[r2SCAN+rVV10] monoclinic nickel cobalt selenide NiCo3Se8 in C2/m, No. 12: number of 3d electrons per nickel atom in filled states = 8.6, occupied Ni 3d band centre relative to EF = -2.64 eV, number of 3d electrons per cobalt atom in filled states = 7.7, occupied Co 3d band centre relative to EF = -1.71 eV, number of 4p electrons per selenium atom in filled states = 4.3, occupied Se 4p band centre relative to EF = -3.48 eV
[r2SCAN+rVV10] monoclinic cobalt niobium telluride CoNbTe2 in P2_1/c, No. 14: number of 3d electrons per cobalt atom in filled states = 7.9, occupied Co 3d band centre relative to EF = -2.25 eV, number of 4d electrons per niobium atom in filled states = 4.4, occupied Nb 4d band centre relative to EF = -2.77 eV, number of 5s electrons per tellurium atom in filled states = 1.8, occupied Te 5s band centre relative to EF = -11.85 eV
[r²SCAN] Y2Rh5Sb3 in Cmc21: number of 4d electrons per yttrium atom in filled states = 2.1, occupied Y 4d band centre relative to EF = -2.72 eV, number of 4d electrons per rhodium atom in filled states = 8.5, occupied Rh 4d band centre relative to EF = -2.42 eV, number of 5s electrons per antimony atom in filled states = 1.4, occupied Sb 5s band centre relative to EF = -10.57 eV
[r²SCAN] tetragonal intermetallic Y3TaPd12 in P4/mmm, No. 123: number of 4d electrons per yttrium atom in filled states = 2.0, occupied Y 4d band centre relative to EF = -2.88 eV, number of 5d electrons per tantalum atom in filled states = 3.6, occupied Ta 5d band centre relative to EF = -3.55 eV, number of 4d electrons per palladium atom in filled states = 9.3, occupied Pd 4d band centre relative to EF = -2.97 eV
[r²SCAN] CaYIr4Ge4 in P4/mmm: number of 4p electrons per germanium atom in filled states = 3.0, occupied Ge 4p band centre relative to EF = -4.44 eV
[r2SCAN+rVV10] KAg2HfCl8 in P-1: number of 3p electrons per potassium atom in filled states = 6.0, occupied K 3p band centre relative to EF = -12.20 eV, number of 4d electrons per silver atom in filled states = 9.7, occupied Ag 4d band centre relative to EF = -2.43 eV, number of 5d electrons per hafnium atom in filled states = 2.4, number of 3p electrons per chlorine atom in filled states = 5.5
[r²SCAN] tetragonal HfTiCo2Cu2Al2 in P-4m2, No. 115: number of 5d electrons per hafnium atom in filled states = 3.4, occupied Hf 5d band centre relative to EF = -2.87 eV, number of 3d electrons per titanium atom in filled states = 3.0, occupied Ti 3d band centre relative to EF = -2.17 eV, number of 3d electrons per cobalt atom in filled states = 7.8, occupied Co 3d band centre relative to EF = -2.31 eV
[r²SCAN] rhombohedral intermetallic CaScZn17 in R3m, No. 160: number of 3d electrons per scandium atom in filled states = 2.4, occupied Sc 3d band centre relative to EF = -1.53 eV, number of 3d electrons per zinc atom in filled states = 10, occupied Zn 3d band centre relative to EF = -7.82 eV
[r²SCAN] orthorhombic SrSbO2Te in Cmcm, No. 63: number of 5s electrons per tellurium atom in filled states = 1.9, band center ε_5s − E_VBM of occupied Te states = -10.19 eV, number of 5p electrons per tellurium atom in filled states = 4.6, band center ε_5p − E_VBM of occupied Te states = -1.50 eV
[r²SCAN] orthorhombic RaGeO3 in P2_12_12_1, No. 19: number of 4s electrons per germanium atom in filled states = 0.6, band center ε_4s − E_VBM of occupied Ge states = -6.39 eV, number of 4p electrons per germanium atom in filled states = 1.0, band center ε_4p − E_VBM of occupied Ge states = -3.33 eV, number of 2p electrons per oxygen atom in filled states = 5.1, band center ε_2p − E_VBM of occupied O states = -1.54 eV
[r2SCAN+rVV10] rhombohedral potassium scandium neptunium sulfide K3Sc3NpS8 in R-3m, No. 166: number of 3p electrons per sulfur atom in filled states = 4.8, band center ε_3p − E_VBM of occupied S states = -2.34 eV
[r2SCAN+rVV10] orthorhombic zirconium tin selenide ZrSnSe4 in Imm2, No. 44: number of 4d electrons per zirconium atom in filled states = 2.8, number of 5s electrons per tin atom in filled states = 1.8, band center ε_5s − E_VBM of occupied Sn states = -5.55 eV, number of 5p electrons per tin atom in filled states = 1.8, number of 4p electrons per selenium atom in filled states = 4.4, band center ε_4p − E_VBM of occupied Se states = -3.09 eV
[r²SCAN] TlAgMgF6 in P42nm: number of 2p electrons per fluorine atom in filled states = 5.7, band center ε_2p − E_VBM of occupied F states = -4.16 eV
[r²SCAN] Ca2AgZn3Sn4 in P-4m2: number of 4d electrons per silver atom in filled states = 9.8, occupied Ag 4d band centre relative to EF = -5.22 eV, number of 3d electrons per zinc atom in filled states = 10, occupied Zn 3d band centre relative to EF = -7.82 eV, number of 5s electrons per tin atom in filled states = 1.7, occupied Sn 5s band centre relative to EF = -7.53 eV
[r²SCAN] cubic zinc iridium sulfide ZnIr2S4 in Fd-3m, No. 227: number of 3d electrons per zinc atom in filled states = 10, band center ε_3d − E_VBM of occupied Zn states = -7.24 eV, number of 5d electrons per iridium atom in filled states = 7.6, band center ε_5d − E_VBM of occupied Ir states = -2.78 eV, number of 3p electrons per sulfur atom in filled states = 4.6, band center ε_3p − E_VBM of occupied S states = -4.29 eV
[r²SCAN] tetragonal intermetallic LaSc2Zn in P4/mmm, No. 123: number of 5d electrons per lanthanum atom in filled states = 2.8, occupied La 5d band centre relative to EF = -1.04 eV, number of 4f electrons per lanthanum atom in filled states = 0.1, occupied La 4f band centre relative to EF = -0.57 eV, number of 3d electrons per scandium atom in filled states = 1.9, occupied Sc 3d band centre relative to EF = -1.09 eV